First-principles data

HSE06 on r2SCAN geometries predicts that an O atom (bonded to 1 In, 1 Ga and 1 Zn at 1.84 to 2.11 Å) in amorphous InGaZnO₄ generated with a cooling rate of 270 K/ps (non-defective cell, melt-quench realization 1) (remark: such values missed their lab check; a learned potential made the glass) has a quadrupole coupling C_Q of ¹⁷O of -4.48 MHz.